DFT results

Q: What does rev-vdW-DF2 give for solid Ga2(C2H6NO)2(Et)4 (C2H6NO has SMILES NCC[O-]) (molecular solid, space group: P21/c, formula units per primitive cell: 2, packing: hypothetical, from the Al analog)?
A: The mean Ga-O bond length is 2.038 Å, the mean Ga-C bond length is 2.001 Å, the mean Ga-N bond length is 2.313 Å, the shortest intermolecular C-H contact is 2.51 Å, the shortest intermolecular H-H contact is 2.14 Å and the shortest intermolecular N-C contact is 3.46 Å.